DFT results

Task: estimate the r²SCAN result for the (001) face of Y-Cu compound Y3Cu2 in Cmmm (terminated by 2 Y, with YCu2 beneath).
Answer: WF 2.9 eV

Task: estimate the r²SCAN result for the (001) face of BeZnSi2P4 in I-4 (terminated by a half layer of ZnSi, with 2 P beneath, from the bulk band edges).
Answer: conduction band minimum below the vacuum level 3.4 eV